Ba24Sb7HB8O24 (space group Cm, monoclinic) was studied in HSEsol, where its magnetization M equals 0.00 Bohr magnetons per atom.
Within r²SCANh, La16AuIn15O48 (space group P-1) is found to have a magnetization M of 0.00 Bohr magnetons per atom.